When an O atom (bonded to 1 In, 1 Ga and 2 Zn; 2.53 Å from the defect) at interstitial H (charge -1; as H on metal; nearest metals Ga at 1.6 Å, Zn at 1.8 Å, In at 2.5 Å, Zn at 2.7 Å and Ga at 3.1 Å) in In-Ga-Zn oxide (amorphous, 4:1:1 metal atomic ratio) is calculated with r2SCAN (remark: not checked against measurements; a learned potential made the glass; usually not the lowest form at this charge; includes a lasting rearrangement of the glass; without the cell's charged background, about 0.2 eV higher per unit of positive charge; with the core hole its sign may differ), the initial-state ΔBE(O 1s) vs. the O mean in the defect-free film is -0.14 eV and the initial-state O 1s core-level shift (CLS) from the same atom's binding energy in the pristine structure is -0.06 eV. When substitutional tin on an nickel site in a-Ni55W45 (site average) is calculated with r2SCAN (remark: this method missed its lab check; a learned potential made the glass; some hops end in hardly any well; only 1 site gave a value; sites were chosen for an easy hop of the host's atom), the relative activation energy for vacancy hopping vs Ni (barrier difference less binding) is -0.07 eV. We ran PBEsol on HSE06 geometries on the V_Sn-Sb_Sn complex in tetragonal rutile tin(IV) oxide (charge -2, spin 1/2, about C1 symmetry, nucleus: Sn with 6 O at 2.02 to 2.08 Å, 2.06 Å from the atom with the most spin) (remark: not fully relaxed; the isotropic part lacks core polarization) and found that its isotropic ¹¹⁹Sn hyperfine coupling constant A_iso is 256 MHz and its anisotropic part (A∥ − a)/2 of the ¹¹⁹Sn hyperfine interaction is 3.75 MHz. When the reaction Zr* + 4 F* + 3 Zn(C2H5)2(g) → Zr vacancy + ZrF(C2H5)3(g) + 3 ZnF(C2H5)(g) at a top Zr atom (originally bonded to 6 F; already out on the surface, 6.4 Å from its lattice site) on fluorinated m-ZrO2(-111) with 18.0 F/nm² (with surface reconstruction, 1.33 nm² surface cell) is calculated with rev-vdW-DF2//r2SCAN+rVV10 (remark: r2SCAN+rVV10 missed its lab check on which materials etch; the last uptake includes an O atom's return to its site; the surface has many rebuilt forms, and lower ones may exist; the surface is metastable, as it has a lower form), the overall reaction energy, normalised to the number of atoms removed is 5.67 eV. When the reaction MoCp(CO)2(NO)* → Mo(cyclo[CCHCHCHCH])(CO)2(NO)* + H* on Mo(110) precovered with 9.1 NH per nm² (in-plane cell area 1.75 nm²) is calculated with rev-vdW-DF2 (remark: this method missed its lab check on clean surfaces' barriers; the layer has a lower arrangement that the search missed; the barrier may be too high, as the path starts above the reactants' lowest state), the activation energy from the adsorbed reactant is 2.11 eV, the E_a,app (from the gas-phase reactant) is -3.07 eV and the ΔE_TS relative to the clean surface (gas-phase reference for both) is 1.07 eV. When the band of the Al-O stretch of OH bonded to Al (mixed with the motion of the slab's own bonds; 2 modes per cell) at the reacting site after the step O-H* + SiMe3(NMe2) → O-SiMe3* + HNMe2 on saturated AlN(10-10) with one Al–OH bond per topmost Al and one N–H bond per topmost N (in-plane cell area of 0.9 nm²) is calculated with r2SCAN+rVV10 (remark: the product may have lower forms), the position of the band's lowest-lying mode in the harmonic approximation is 781 cm⁻¹ and the harmonic wave number of the uppermost mode in the band is 795 cm⁻¹. When polar o-HfO2 with 6.25% of the cations replaced by Er and 1.56% of the O sites left vacant as compensation ((001) film, -2% epitaxial strain, one Hf30Er2O63 SQS supercell) is calculated with r2SCAN+rVV10, the average AIM (Bader) charge of O is -1.36 e. We ran LAK on r2SCAN geometries on ZnSe:N (F-43m, N_N = 6.9×10²⁰ cm⁻³, 3.12% of Se sites) (periodic dopants in charge state q = 0, undoped lattice parameters from r2SCAN, w/o SOC) (remark: the same calculation in HSE06 missed its lab check) and found that its computed doping-induced band gap change between the host-like band edges is -0.173 eV. When the reactant complex of the gas-phase ligand exchange TiHCl3 + AlH3 → TiH2Cl2 + AlH2Cl (singlet) is calculated with ωB97X-D3(BJ), the relative entropy at 298 K and 1 bar (vs. separated reactants) is -164.7 J/(mol K), the length of the additional Ti-Al bond between the two reactants is 2.48 Å, the bond order (Mayer) of the additional Ti···Al bonding interaction between the reactants is 0.65, the length of the additional Ti-H bond between the two reactants is 1.93 Å, the bond order (Mayer) of the additional Ti···H bonding interaction between the reactants is 0.36 and the length of the additional H-Al bond between the two reactants is 1.66 Å. When a random distribution of Sn on the Rh sublattice of elemental rhodium (Rh) (Fm-3m, cubic) (2.9 defects per 100 lattice sites) is calculated with r2SCAN on PBEsol geometries, the approx. Rh share of PDOS(E_F) is 100 % and the approx. Sn share of PDOS(E_F) is 0.0 %. We ran LAK + Landauer transport on W substituted on the Cu site at the (211) twin boundary in CuAl2 (θ phase) (boundary loaded with 2.71 solute atoms per nm²) (remark: the same calculation in r2SCAN missed its lab check on pure metals' clean boundaries; may include another fault beside the boundary; may not be converged) and found that its RA_doped − RA_clean is 0.294 fΩ m², its specific resistance is 1.24 fΩ m², its mean electron reflectivity is 53.7 % and its Landauer conductance per unit area is 0.4321 ×10¹⁵ S/m². We ran HISS on the Cr_i-C_Si complex in diamond cubic elemental silicon (Fd-3m, cubic) (total magnetization (μB): 5 for q = +1, 4 for q = 0, metastable minimum for q = +1) (remark: the pair isn't bound at some charges; a lower electronic state isn't ruled out) and found that its mass-weighted structural difference ΔQ = (Σ m_i ΔR_i²)^½ between charge states +1 and 0 is 6.60 amu^½ Å and its ΔR_max between charge states +1 and 0 is 0.57 Å. When the reaction Ni(CH2CHCH2)(Cp)* → Ni(cyclo[CCHCHCHCH])(CH2CHCH2)* + H* on Ni-terminated δ-Ni2Si(100) (axes b < a < c) precovered with 4.8 I per nm² (in-plane cell area 1.05 nm²) is calculated with RPBE//rev-vdW-DF2 (remark: the layer rearranges into a higher form than its reference, and a lower one may exist), the E_a,app (from the gas-phase reactant) is 3.56 eV. We ran r2SCAN+rVV10 on cation-codoped polar orthorhombic HfO2 containing Ba (6.25% of cation sites) and W (6.25% of cation sites) (zero stress, one Hf28Ba2W2O64 SQS supercell, best unconstrained minimum-energy path found for switching 32 f.u.) (remark: not checked against measurements; the path passes a structure below both polar states; the saddle is unconfirmed) and found that its polarization reversal barrier is 9.0 meV per formula unit. We ran binary-encounter-Bethe (BEB) theory on G0W0 levels//ωB97X-D3(BJ) on gaseous SiH3(CH2SiMe3) (name: (trimethylsilylmethyl)silane) (remark: not checked against measurements) and found that its electron-impact TICS at 100 eV is 19.6 Å², its electron-impact TICS at 200 eV is 14.9 Å², its electron-impact TICS at 500 eV is 8.49 Å² and its electron-impact TICS at 1000 eV is 5.07 Å². We ran HSE06 on the Sc_Hf-In_Hf complex in monoclinic hafnium(IV) oxide (P2_1/c, monoclinic) (charge -1, spin 1/2, about C1 symmetry, nucleus: Sc with 7 O at 2.09 to 2.26 Å, part of the defect, 2.1 Å from the atom with the most spin) (remark: transition-metal guests' couplings missed their lab check; a lower, rearranged state exists) and found that its isotropic ⁴⁵Sc hyperfine coupling constant A_iso is -15.9 MHz and its anisotropic hyperfine constant b of ⁴⁵Sc (A∥ = a + 2b) is -0.66 MHz. When Cd on Si's site in beta-Si3N4 (P63/m) (charge 0, spin 1, about Cs symmetry, nucleus: N with 2 Si at 1.73 Å and 1 Cd at 2.10 Å, with the most spin) is calculated with PBEsol on HSE06 geometries, the isotropic hyperfine parameter A_iso of ¹⁴N is 7.55 MHz, the ¹⁴N anisotropic hyperfine constant b (A∥ = a + 2b) is 13.5 MHz, the quadrupolar coupling constant C_Q for nitrogen-14 is 3.08 MHz and the ∫(ρ↑ − ρ↓) dV over the atom's Voronoi cell is 0.557 electrons. We ran harmonic transition-state theory on optB88-vdW//rev-vdW-DF2 on the surface reaction SiH2Cl2* → SiHCl2* + H* over CoSi(100) (Co/Si termination) at an iPr-amd coverage of 1.3 per nm² (1.56 nm² cell, iPr-amd: N,N'-diisopropylacetamidinate) (remark: the same calculation in rev-vdW-DF2 missed its lab check on clean surfaces' barriers) and found that its log10 of the reverse rate constant in s⁻¹ at 300 °C, per site at unit coverages is 10.2 and its log10 of the probability of reaction per impinging gas molecule at 300 °C, provided the layer does not block it is 0.0. When interstitial H near the interface of amorphous Al2O3 on monolayer MoS2 (5.7 Å into the amorphous Al2O3 from interface 2, bonded to 1 O at charge +1, bonded to 2 Al at charge -1) is calculated with r2SCAN+rVV10 (remark: one site in one model; one charge is only metastable; its depth differs with its charge; the same calculation in HSE06 missed its lab check), the defect level (+1/0) above the valence band edge of monolayer MoS2 is 3.94 eV and the defect level (+1/-1) above the valence band edge of monolayer MoS2 is 2.04 eV. We ran RPBE on diffusion of the interstitial C along the coincidence interface of IrAl(110) with Ta-terminated WC-type TaN(0001) (periodic interface cell with 9:16 surface cells, 5.9° between the lattices, TaN strain -0.4% × -4.2%) (remark: the same calculation in r2SCAN missed its lab check; an idealized interface) and found that its segregation energy of the defect from the IrAl lattice interior (negative = trapped at the boundary) is -3.78 eV. We ran HSE06 on r2SCAN+rVV10 geometries on polar orthorhombic (Pca21) ZrO2 with Ga on 6.25% of the cation sites and compensating vacancies on 1.56% of the O sites ((111) film at -1% biaxial strain, one quasi-random Zr30Ga2O63 cell, lowest unconstrained path found for polarization reversal in 32 formula units) (remark: not checked against measurements; the polar phase is strongly distorted) and found that its polarization reversal barrier is 16.1 meV per formula unit. We ran optB86b-vdW on a bilayer of PtSSe (Se-Pt-S from the bottom) on H-MoTe2 in AbA CaB stacking (sites labeled bottom to top, uppercase for anions and lowercase for cations, strained to the same lattice parameter) (remark: not checked against measurements) and found that its computed band gap is 0.86 eV. When the gas-phase ligand exchange MoH(O)2F + SiH4 → MoH2(O)2 + SiH3F is calculated with ωB97M-V//ωB97X-D3(BJ), the ratio of the Eckart tunneling-corrected to the uncorrected rate constant for the highest TS at 100 °C is 1.1, the ratio of the Eckart tunneling-corrected to the uncorrected rate constant for the highest TS at 200 °C is 1, the ratio of the Eckart tunneling-corrected to the uncorrected rate constant for the highest TS at 300 °C is 1 and the ratio of the Eckart tunneling-corrected to the uncorrected rate constant for the highest TS at 400 °C is 1. When the reaction MoOCl4* → MoOCl3* + Cl* on Si-terminated Mo3Si(110) precovered with 8.9 Si per nm² (1.35 nm² cell) is calculated with optB88-vdW//rev-vdW-DF2 (remark: the same calculation in rev-vdW-DF2 missed its lab check on clean surfaces' barriers; no saddle, as the path falls straight to the products; the top lies below the separated reactants or products), the apparent barrier along the proposed path, referenced to the gas-phase reactant is -2.25 eV. We ran LAK on r2SCAN geometries on InAlP2 (P-4m2) with Cd on 3.12% of the Al sites (3.4×10²⁰ cm⁻³) (ordered alloy, periodic array of neutral dopants, at the undoped r2SCAN lattice, no spin-orbit coupling) (remark: the same calculation in HSE06 missed its lab check) and found that its optical effective mass along c of the undoped host in the rigid-band approximation at the same hole concentration is 0.749 m_0 and its conductivity effective mass perpendicular to c for the undoped host with rigid bands at the same hole concentration is 0.591 m_0. We ran r2SCAN on r2SCAN+rVV10 geometries on the reaction Ga-O + H2O → Ga-OH + H-O of one molecule with one Ga-O bond in amorphous phase of InGaZnO4 (single typical site, bond length 1.84 Å, target Ga coordination: 4 O, leaving O coordination: 2 Ga and 1 Zn, angles to the bond at O: 115°, 122°) (remark: barely checked against measurements; a learned potential made the glass; other bonds change too; probably about 0.2 eV too low, to judge by coupled cluster on molecules; the search is unsure in glasses with a metal; includes the molecule's move from another atom, where it may react more easily; the attacked bond doesn't fully break; a higher saddle may lie on the way) and found that its E_act with respect to the molecule's most favorable state next to the bond is 1.12 eV. We ran RPBE ΔSCF on r2SCAN+rVV10 geometries on a C atom (in C3H9Si; bonded to 3 H and Si) of the adsorbed product of the step SiMe3(NMe2) → SiMe3* + NMe2* on bare Ru(0001) (coverage 0.99 per nm²) (remark: its lab check passed, but had no case like this; the product may have lower forms) and found that its C 1s binding energy (referenced to the Fermi level, calibrated to one measured line) is 283.75 eV. We ran PBEsol on r2SCAN geometries on interstitial In (In_i) diffusion in molybdenum monocarbide (MoC) (P-6m2, hexagonal) (remark: not checked against measurements) and found that its migration barrier within the (001) plane is 2.36 eV, its upper limit on the migration energy for diffusion in all three dimensions is 4.25 eV, its solution energy at the highest saddle point, relative to bulk In is 14.20 eV, its ΔE (true interstitial − most stable form, on a host atom's site) is 2.03 eV and its E_m for the direct interstitial mechanism, solute never residing on a host site is 3.60 eV. When the Si_In-O_P complex in zinc-blende indium monophosphide (charge +2, atom: O with 1 Si at 1.63 Å and 1 In at 2.26 Å, part of the defect) is calculated with HSE06 ΔSCF on r2SCAN geometries (remark: such values missed their lab check; one k-point can split like atoms by about 0.3 eV), the O 1s core-level shift with respect to O_P in the +1 charge state is 0.17 eV. When an O vacancy near the interface of amorphous Al2O3 on ZnO(11-20) (3.9 Å into the ZnO from interface 2, at a site bonded to 4 Zn) is calculated with r2SCAN (remark: one site in one model; a metastable level in HSE06; the same calculation in HSE06 missed its lab check), the thermodynamic charge-state transition energy (+2/+1) from the valence band top of ZnO is 0.95 eV and the thermodynamic charge-state transition energy (+1/0) from the valence band top of ZnO is 0.43 eV. When the point defect P_i in platinum (Pt) (Fm-3m, cubic) (PH3/H2 atmosphere at 1 bar per gas, in the absence of compound formation) is calculated with PBEsol on rescaled r2SCAN geometries (remark: not checked against measurements; run without spin, though r2SCAN would give the crystal moments), the base-10 logarithm of the solid solubility of phosphorus at 100 °C in atoms per matrix atom is -9.6, the base-10 logarithm of the solid solubility of phosphorus at 400 °C in atoms per matrix atom is -5.1 and the base-10 logarithm of the solid solubility of phosphorus at 800 °C in atoms per matrix atom is -2.9. We ran r2SCAN on interstitial He in Al (Fm-3m) (another low site, He next to 4 Al, 1.72 Å from the nearest ideal Al site) and found that its shortest He-Al interatomic distance is 2.13 Å.